Computed values

## C₄H₄N₆Te₅ (P2₁/c)
rVV10 results
me*: 1.76 m_e

## Hf₂CTe (P6₃/mmc)
HSE06 results
remark: doubtful: it includes the strain energy of another functional's geometry
heat of formation: -1.00 eV per atom

## Ta2O5 (C2/m)
rVV10 results
me*: 0.44 m_e

## SnPt₂Se₆ (C2/m)
GLLB-SC results
calculated direct band gap: 1.259 eV

## ordered WTe₁.₇₅S₀.₂₅ (Pm), +1.5% (001) biaxial strain, out-of-plane dimension fixed
r2SCAN+D3(BJ) results
DOS near EF (about ±0.4 eV): 0.245 states/eV per atom
E_strained − E_unstrained: 6.774 meV/atom
⟨σ∥⟩ (tension positive): 2.765 GPa

## C₉H₅N (P-1), under 0.5 GPa pressure
DSH results
remark: doubtful: the k-mesh, or the interpolation on it, may be too coarse
calculated direct band gap: 4.910 eV

## Bi-IV, (010) in-plane biaxial strain of -1.5%
PBEsol results
maximum distance from Bi to its first-shell neighbors: 3.648 Å
strain component in the direction normal to (010): 1.585 %

## ordered HfMo₀.₅W₀.₅O₅ (Pm), +1% (001) biaxial strain, out-of-plane dimension fixed
r²SCAN results
remark: doubtful
me*: 0.96 m_e

## SrCuSn (P6₃/mmc)
PET-OMAD-S (machine-learned potential) results
volume per atom: 26.3 Å^3/atom

## Ni2SiO4 (Fd-3m)
LDA results
total magnetic moment per atom: 0.57 μ_B/atom

## Cu₂ZnSiSSe₃ (Cm), Cm atomic arrangement with 50% mixed pairs
PBEsol results
relative energy vs. the Cm ordering with 67% heteroatomic pairs: 2.225 meV/atom

## WVO₄ (I4₁md), under uniaxial strain of -1.5% in the [100] direction
MACE-MPA-0 (machine-learned potential) results
E_strained − E_unstrained: 2.273 meV/atom
uniaxial stress σ (positive in tension): -4.239 GPa

## TiNbSb (P4/nmm)
PET-OMat-S (machine-learned potential) results
volume per atom: 18.9 Å^3/atom

## NaGaSe2 (Ibam)
PET-OMat-S+D3(BJ) (machine-learned potential) results
Voigt–Reuss–Hill shear modulus: 15.83 GPa
E_VRH: 40.92 GPa
Poisson's ratio νH in the Hill approximation: 0.293

## Mn₂Pd₄InSn (R-3m), spin polarisation off
BEEF-vdW results
volume per atom: 16.0 Å^3/atom

## Cu4In3Sn3Sb2 (R3m)
HSE06 results
DOS near EF (about ±0.4 eV): 0.331 states/eV per atom

## Ge (C2/m)
r²SCAN results
frequency of the lowest Γ-point optical mode (negative values denote imaginary frequencies): 58.05 cm^-1

## SmAg₂Ge₂ (I4/mmm), +2% (001) biaxial strain, out-of-plane dimension fixed
PBEsol results
total magnetic moment per atom: 1.15 μ_B/atom

## EuNi₄Sb₂ (P4₂/mnm)
MACE-MPA-0 (machine-learned potential) results
heat of formation: -0.35 eV per atom

## Co4Al3Ge (Pmmm)
PBEsol+DMFT results
maximum long-time d-shell magnetic moment in the paramagnetic phase: 0.287 μB
maximum short-time (τ = 0) d-shell moment: 1.341 μB
mass enhancement m*/m: 1.543

## TiFe2AlO6 (P4/mmm)
r²SCAN results
volume per atom: 10.2 Å^3/atom

## VNbO₄ (C2/c)
PET-OMat-S (machine-learned potential) results
energy relative to the P-421m phase: 69.41 meV/atom

## Bi3SbS3 (P21/m), +2% biaxial strain in the (100) plane, other dimensions held
revM06 results
calculated direct band gap: 2.333 eV

## ScNbO₄ (C2/c)
r²SCAN results
remark: doubtful
directional harmonic mean hole mass ⟨1/mh*⟩⁻¹: 2.447 m_e